Computed values

formula & case & theory & remark & initial-state ΔBE(In 1s) vs. the In mean in the defect-free film [eV] & change in the atom's initial-state In 1s binding energy on introducing the defect [eV] \\
\hline
amorphous InGaZnO4 of low density (5.24 g/cm³) & In atom (bonded to 4 O; 2.98 Å from the defect) at an O vacancy (charge +2; the missing O was bonded to 1 In and 2 Ga; nearest metals Ga at 1.9 Å, Ga at 2.0 Å, In at 2.6 Å, In at 3.0 Å and Zn at 3.5 Å) & DFT (r2SCAN) & not checked against measurements; a learned potential made the glass; without the cell's charged background, about 0.2 eV higher per unit of positive charge; with the core hole its sign may differ & 0.46 & 0.46 \\